DFT results

At the DFT-PBEsol level, WMoNi5Ir (Amm2) shows a ΔE<sub>f</sub> of -0.13 eV/atom.
At the vdW-DF-cx level, SnSi<sub>5</sub>Ge<sub>6</sub> (Cm) shows a ΔE<sub>f</sub> of 0.06 eV/atom.
At the DFT-PBEsol level, Li<sub>2</sub>PdH<sub>2</sub> (I4/mmm) shows a ΔE<sub>f</sub> of -0.46 eV/atom.
According to MACE-MPA-0 (machine-learned potential), zirconium dihydride (I4<sub>1</sub>/amd) (remark: doubtful: it relaxed to a cell whose proportions differ from the given one's by over 8%) has a ΔE<sub>f</sub> of -0.20 eV/atom. Experimentally, ZrH2 (I4/mmm) has a formation enthalpy of -38.9 kcal/mol, or -0.5623 eV/atom (298 K, oxygen combustion calorimetry).
According to MACE-MPA-0 (machine-learned potential), PtPd5Ge2Si (Pm) has a ΔE<sub>f</sub> of -0.57 eV/atom.
At the PET-OMat-S (machine-learned potential) level, MnGa (P2<sub>1</sub>3) shows a ΔE<sub>f</sub> of -0.06 eV/atom.
According to PBE+D3(BJ), AlB6As7 (Fmm2) has a ΔE<sub>f</sub> of 0.46 eV/atom.
According to MS2, ZnSnO2 (P4mm) (remark: doubtful: it includes the strain energy of another functional's geometry) has a ΔE<sub>f</sub> of -1.08 eV/atom.
At the SevenNet-0 (machine-learned potential) level, RbAgO (I4/mmm) shows a ΔE<sub>f</sub> of -0.80 eV/atom.
At the SevenNet-0 (machine-learned potential) level, PbCuOF (P4/nmm) shows a ΔE<sub>f</sub> of -1.05 eV/atom.
At the DFT (LDA) level, LaPbAlTiO<sub>6</sub> (F-43m) shows a ΔE<sub>f</sub> of -3.15 eV/atom.
According to DFT-PBE, Fe<sub>3</sub>MnNi<sub>2</sub>B<sub>6</sub> (Amm2) has a ΔE<sub>f</sub> of -0.36 eV/atom.
At the DFT-PBE level, SnGeSi<sub>2</sub>O<sub>8</sub> (Imm2) (remark: doubtful: it includes the strain energy of another functional's geometry) shows a ΔE<sub>f</sub> of -2.05 eV/atom.
At the DFT-PBEsol level, Fe<sub>3</sub>Pd<sub>2</sub> (I4/mmm) (remark: doubtful) shows a ΔE<sub>f</sub> of 0.02 eV/atom.
At the LAK level, In<sub>4</sub>GaP<sub>3</sub>Sb<sub>2</sub> (Cm) (remark: doubtful: it includes the strain energy of another functional's geometry) shows a ΔE<sub>f</sub> of -0.33 eV/atom.
According to SevenNet-0 (machine-learned potential), Pd<sub>8</sub>GeSi<sub>7</sub> (Cm) (remark: doubtful: it relaxed to a cell whose proportions differ from the given one's by over 8%) has a ΔE<sub>f</sub> of -0.54 eV/atom.